Simulation summary

crystal	symmetry	method	net magnetic moment μ [μB per atom]
rhombohedral VMoCl6	R-3	r2SCAN+U+rVV10	0.62
MgCuSi	Pnma	DFT (r2SCAN)	0.00
rhombohedral Th2IrS	R-3m	DFT (r2SCAN)	0.00
trigonal CsRb3HgAs2	P-3m1	r2SCAN+rVV10	0.00
monoclinic Ca2CoSnO6	P2_1/c	DFT-PBE	0.00
MnRu3P2	Pmn21	DFT (LDA)	0.00
trigonal Mg2MnO3	P-3m1	r2SCAN+U	0.00
LiSbO2	P21/c	DFT-PBE	0.00
Nb3As7	Im-3m	DFT (r2SCAN)	0.13
cubic PbBr3	Pm-3m	r2SCAN+rVV10	0.00
hexagonal Mo4B2C3	P6_3/mmc	DFT (r2SCAN)	0.00
Zr5SnSb3	Cmcm	DFT (r2SCAN)	0.00
hexagonal Mn3Pd3Ge2	P-62m	DFT (r2SCAN)	1.50
hexagonal Ba2CrOsO6	P6_3mc	PBE+U	0.00
Li3BeF5	P-31m	DFT (r2SCAN)	0.00
trigonal TiO2	P-3m1	r2SCAN+rVV10	0.00
rhombohedral Ti2CN	R-3m	DFT-PBE	0.00
cubic Ba2PdWO6	Fm-3m	r2SCAN+U	0.00
tetragonal TlGaTe2	I4/mcm	DFT (r2SCAN)	0.00
HfOsGa2	Cmcm	DFT (r2SCAN)	0.00
monoclinic Ti5Sn2S12	P2/m	r2SCAN+rVV10	0.00
trirutile Li2GeF6	-	DFT (r2SCAN)	0.00
ZrICl	Pnma	HSEsol	0.00
rhombohedral RbLaS2	R-3m	r2SCAN+rVV10	0.00
monoclinic Li3Mg2RuO6	C2/m	DFT (r2SCAN)	0.00
hexagonal KTiCl3	P6_3/mmc	DFT (r2SCAN)	0.00
Ba3Ga4Si2	P-62m	DFT (r2SCAN)	0.00
monoclinic TlB3O5	C2/c	r2SCAN+rVV10	0.00
orthorhombic SbO2F	Pnma	DFT-PBEsol	0.00
fluorite-type PbO2	-	DFT (r2SCAN)	0.00
monoclinic Tl2O2F	C2/m	r2SCAN+rVV10	0.00
tetragonal SrMgCoIn4	P4/mmm	DFT (r2SCAN)	0.00